DFT results

crystal; case; functional; remark; result
(0001)-oriented β-Si₃N₄ with surface concentrations of 6.0 × 10¹⁴ NH₂/cm² and 6.0 × 10¹⁴ NH/cm²; "surface N atom (bonded to 2 H and Si, and to Al of the adsorbate; donating an H bond to N; level with the adsorbate-free surface's top heavy atom; one of 2 alike) beside the adsorbed product of the step N-H* + AlMe3 → N-AlMe2* + CH4, adsorbate coverage of 0.67 per nm²"; r²SCAN ΔSCF on r²SCAN+rVV10 geometries; "its lab check passed, but had no case like this; the product may have lower forms"; "N 1s core-electron binding energy (CEBE) from the adsorbate-free substrate's vacuum level on a scale anchored to one measured line 402.58 eV; XPS chemical shift of N 1s from the substrate component 2.16 eV; initial-state contribution to the N 1s core-level shift relative to the substrate peak 1.34 eV; final-state (screening) contribution to the N 1s binding energy shift from the substrate line 0.82 eV"
amorphous SiO₂ with 4.1 OH groups/nm²; "N atom (in a molecule with no bond to the surface; bonded to 2 C and Mo; one of 4 alike) of intact adsorbed Mo(NMe2)4, adsorbate coverage of 0.69 per nm²"; r²SCAN ΔSCF on r²SCAN+rVV10 geometries; "its lab check passed, but had no case like this; one small patch, and a learned potential made the glass; the surface is metastable, as it has a lower form; at best metastable, as a reacted form is lower"; N 1s core-electron binding energy (CEBE) from the adsorbate-free substrate's vacuum level on a scale anchored to one measured line 403.65 eV